Calculated properties

When an ordered monolayer of the thiol C6H6S (R-SH → RS* + ½ H2, R = phenyl) on pristine (110) facet of Ta (4.35 molecules per nm², 2 per cell) is calculated with rev-vdW-DF2, the mean number of bonds to the surface is 4 per molecule and the mean bond length from the molecule's S to the surface's Ta is 2.63 Å. When P on Au's site in Au [Fm-3m] is calculated with r²SCAN + defect scattering theory, the residual resistivity in the dilute limit is 9.71 μΩ cm per at.%.